First-principles data

Calculations on Sc$_3$Ir$_2$Ga$_4$ (#12) with r²SCAN+SOC yield a calculated band-gap energy of 0.00 eV.
Calculations on the (101) surface of RhCo4 (I4/mmm) (10.1 Å film) with r²SCAN yield a workfunction of 4.49 eV.
With HSE, we obtain for the neutral Zn vacancy (site 2 of 3) in Zn$_6$S$_2$Se$_3$Te (#115) (24-atom cell, from the pure elements) (remark: doubtful: it includes the strain energy of another functional's geometry) a formation energy of 2.44 eV.
With DFT-LDA, we obtain for the (110) facet of Pd$_3$CuGa$_2$ (#123) (4.4 Å film) (remark: doubtful: it includes the strain energy of another functional's geometry) a specific surface energy of 1.45 J/m^2.
Calculations on the neutral F vacancy (next to 1 Mg and 1 Mn) in MgMn$_2$P$_2$O$_8$F$_2$ (#1) (30-atom cell) with DD-PBE0 (remark: doubtful) yield a calculated max. energy gap near E$_F$ of 2.696 eV and a calculated E$_{gap}$ (HOMO-LUMO) of 2.696 eV.
With HSE, we obtain for a (001)-oriented film of ordered ScTa$_{0.5}$Nb$_{0.5}$Ge (about 15 Å thick, with Zr for the outermost Sc) a calculated band-gap energy of 0.00 eV.
Calculations on YIrSn (Pnma) with GGA-PBEsol yield a ΔH$_f$ of -0.85 eV per atom.
Calculations on a Bi dopant on a Se site in a sheet of Si$_2$Se (1 in 16) with HSE yield a calculated max. energy gap near E$_F$ of 0.572 eV, a calculated E$_{gap}$ (HOMO-LUMO) of 0.572 eV, a total spin moment per cell of 1 μB and a highest spin magnetic moment among all atomic sites of 0.327 μB.